Computed values

We ran MACE-MPA-0 (machine-learned potential) on ZrRhCo4 in F-43m and found that its G_Hill is 82.36 GPa, its VRH-averaged elastic modulus E is 215.1 GPa, its c11 is 295.6 GPa, its c12 is 128.8 GPa, its c44 is 81.69 GPa and its ν_VRH is 0.306.

When In3BP3As in Amm2 is calculated with DFT (PBEsol), the G_Hill is 35.57 GPa, the VRH-averaged elastic modulus E is 91.76 GPa, the ν_VRH is 0.290, the calculated Vickers hardness (empirical relation) is 5.371 GPa, the longitudinal sound speed in the polycrystalline material is 4.951 km/s and the transverse wave speed cT in a polycrystalline solid is 2.693 km/s.

When Bi4S4I3Cl in P3m1 is calculated with rVV10, the G_Hill is 11.80 GPa, the VRH-averaged elastic modulus E is 30.46 GPa, the c11 is 57.99 GPa, the c12 is 20.70 GPa, the c13 is 13.04 GPa and the c33 is 27.35 GPa.

We ran PET-MAD-S 1.6 (machine-learned potential) on SrScF5 in P-1 and found that its G_Hill is 20.50 GPa, its VRH-averaged elastic modulus E is 52.19 GPa, its ν_VRH is 0.273, its longitudinal sound speed in the polycrystalline material is 4.271 km/s, its transverse wave speed cT in a polycrystalline solid is 2.387 km/s and its Debye temperature derived from elastic moduli is 320.8 K.

We ran DFT (PBEsol) on Sc4GeO8 in C2/m and found that its G_Hill is 55.77 GPa, its VRH-averaged elastic modulus E is 146.6 GPa, its highest Γ-point phonon frequency of the simulation cell is 699.8 cm⁻¹, its ν_VRH is 0.314, its longitudinal sound speed in the polycrystalline material is 7.084 km/s and its transverse wave speed cT in a polycrystalline solid is 3.686 km/s.

When Ga4P2AsSb in P3m1 is calculated with PET-OMat-S (machine-learned potential), the G_Hill is 34.02 GPa, the VRH-averaged elastic modulus E is 85.72 GPa, the c11 is 104.3 GPa, the c12 is 38.24 GPa, the c13 is 30.32 GPa and the c33 is 130.0 GPa.

When CsZnSbCl6 in P312 is calculated with PET-OMat-S (machine-learned potential), the G_Hill is 5.15 GPa, the VRH-averaged elastic modulus E is 13.82 GPa, the c11 is 27.29 GPa, the c12 is 15.82 GPa, the c13 is 9.43 GPa and the c33 is 15.30 GPa.

When TaCu2 in Immm is calculated with PET-OMAD-S (machine-learned potential), the G_Hill is 49.84 GPa, the VRH-averaged elastic modulus E is 135.9 GPa, the ν_VRH is 0.364, the longitudinal sound speed in the polycrystalline material is 4.286 km/s, the transverse wave speed cT in a polycrystalline solid is 1.984 km/s and the Debye temperature derived from elastic moduli is 279.7 K.